Simulation summary

According to r2SCAN, TiNb2Sb (space group Ama2) has a resistivity times mean free path along worst axis of 13.8 ×10⁻¹⁶ Ω m². According to r2SCAN, Hf₂PdCu intermetallic (space group P4/mmm) has a resistivity times mean free path along worst axis of 10.1 ×10⁻¹⁶ Ω m².